| crystal | space group | case | method | remark | result |
|---|---|---|---|---|---|
| berlinite AlPO4 | P3121 | +1% biaxial strain in the (0001) plane | LDA | doubtful | harmonic mean of the directional hole effective masses 3.692 m0 |
| InGaAsBi | P3m1, No. 156 | - | SevenNet-l3i5 (machine-learned potential) | - | elastic stiffness constant C44 12.41 GPa; Poisson's ratio ν_H in the Hill approximation 0.355; longitudinal sound speed in the polycrystalline material 2.960 km s⁻¹; polycrystalline transverse sound velocity 1.402 km s⁻¹; Debye temperature (elastic) 148.0 K |
| NbMoCN | R3m, No. 160 | (0001)-plane biaxial strain: -3% | PBE | - | average DOS within approximately ±0.2 eV of the Fermi level 0.363 states/eV per atom; average Fermi velocity 5.468 10⁵ m/s; E_strain 35.20 meV per atom; average in-plane stress (σ_xx + σ_yy)/2 (tensile > 0) -17.26 GPa |
| bismuth antimonide | P63mc, No. 186 | - | PBEsol | - | atomic volume 39.8 Å³ per atom |